Calculations on Rb$_{6}$PbCl$_{8}$ (space group R$\bar{3}$) with r2SCAN + SOC yield a spin splitting of the valence band of 0.00 meV, a valence-band spin-splitting coefficient α of 0.00 eV Å, a spin splitting Δ$_{CB}$ of 0.00 meV and a spin-splitting strength α in the conduction band of 0.00 eV Å.
Calculations on BaPt(PO4)2 (space group C2/m) with r2SCAN + SOC yield a spin splitting of the valence band of 0.00 meV, a valence-band spin-splitting coefficient α of 0.00 eV Å, a spin splitting Δ$_{CB}$ of 0.00 meV and a spin-splitting strength α in the conduction band of 0.00 eV Å.
With r2SCAN + SOC, we obtain for SrLuCuTe3 (space group Cmcm) a spin splitting of the valence band of 0.00 meV, a valence-band spin-splitting coefficient α of 0.00 eV Å, a spin splitting Δ$_{CB}$ of 0.00 meV and a spin-splitting strength α in the conduction band of 0.00 eV Å.
Calculations on Rb$_{2}$PtH$_{4}$ (space group P4$_{2}$/mnm) with r2SCAN + SOC yield a spin splitting of the valence band of 0.00 meV, a valence-band spin-splitting coefficient α of 0.00 eV Å, a spin splitting Δ$_{CB}$ of 0.00 meV and a spin-splitting strength α in the conduction band of 0.00 eV Å.
Calculations on BaCl$_{4}$ (space group P$\bar{1}$) with r2SCAN + SOC yield a spin splitting of the valence band of 0.00 meV, a valence-band spin-splitting coefficient α of 0.00 eV Å, a spin splitting Δ$_{CB}$ of 0.00 meV and a spin-splitting strength α in the conduction band of 0.00 eV Å.
With r2SCAN + SOC, we obtain for YWO$_{4}$Br (space group C2/m) a spin splitting of the valence band of 0.00 meV, a valence-band spin-splitting coefficient α of 0.00 eV Å, a spin splitting Δ$_{CB}$ of 0.00 meV and a spin-splitting strength α in the conduction band of 0.00 eV Å.
With r2SCAN + SOC, we obtain for C$_{16}$H$_{12}$N$_{2}$O$_{6}$Zn (space group P$\bar{1}$) a spin splitting of the valence band of 0.00 meV, a valence-band spin-splitting coefficient α of 0.00 eV Å, a spin splitting Δ$_{CB}$ of 0.00 meV and a spin-splitting strength α in the conduction band of 0.00 eV Å.
Calculations on BHSe (space group C2/m) with r2SCAN + SOC yield a spin splitting of the valence band of 0.00 meV, a valence-band spin-splitting coefficient α of 0.00 eV Å, a spin splitting Δ$_{CB}$ of 0.00 meV and a spin-splitting strength α in the conduction band of 0.00 eV Å.
Calculations on La$_{2}$GeO$_{2}$S$_{3}$ (space group Pnma) with r2SCAN + SOC yield a spin splitting of the valence band of 0.00 meV, a valence-band spin-splitting coefficient α of 0.00 eV Å, a spin splitting Δ$_{CB}$ of 0.00 meV and a spin-splitting strength α in the conduction band of 0.00 eV Å.
With r2SCAN + SOC, we obtain for Ca$_{2}$P$_{2}$S$_{6}$ (space group C2/m) a spin splitting of the valence band of 0.00 meV, a valence-band spin-splitting coefficient α of 0.00 eV Å, a spin splitting Δ$_{CB}$ of 0.00 meV and a spin-splitting strength α in the conduction band of 0.00 eV Å.
Calculations on GeAs$_{2}$Se$_{4}$ (space group R$\bar{3}$m) with r2SCAN + SOC yield a spin splitting of the valence band of 0.00 meV, a valence-band spin-splitting coefficient α of 0.00 eV Å, a spin splitting Δ$_{CB}$ of 0.00 meV and a spin-splitting strength α in the conduction band of 0.00 eV Å.
With r2SCAN + SOC, we obtain for Li$_{2}$GeS$_{3}$ (space group Cmc2$_{1}$) a spin splitting of the valence band of 0.00 meV, a valence-band spin-splitting coefficient α of 0.07 eV Å and a spin splitting Δ$_{CB}$ of 5 meV.
Calculations on Na$_{3}$InS$_{3}$ (space group C2/c) with r2SCAN + SOC yield a spin splitting of the valence band of 0.00 meV, a valence-band spin-splitting coefficient α of 0.00 eV Å, a spin splitting Δ$_{CB}$ of 0.00 meV and a spin-splitting strength α in the conduction band of 0.00 eV Å.
With r2SCAN + SOC, we obtain for Sr$_{6}$BiSb$_{2}$P (space group P2$_{1}$/c) a spin splitting of the valence band of 0.00 meV, a valence-band spin-splitting coefficient α of 0.00 eV Å, a spin splitting Δ$_{CB}$ of 0.00 meV and a spin-splitting strength α in the conduction band of 0.00 eV Å.
With r2SCAN + SOC, we obtain for Sc$_{2}$S$_{3}$ (space group P$\bar{3}$m1) a spin splitting of the valence band of 0.00 meV, a valence-band spin-splitting coefficient α of 0.00 eV Å, a spin splitting Δ$_{CB}$ of 0.00 meV and a spin-splitting strength α in the conduction band of 0.00 eV Å.
With r2SCAN + SOC, we obtain for Rb$_{2}$NaI$_{3}$ (space group Immm) a spin splitting of the valence band of 0.00 meV, a valence-band spin-splitting coefficient α of 0.00 eV Å, a spin splitting Δ$_{CB}$ of 0.00 meV and a spin-splitting strength α in the conduction band of 0.00 eV Å.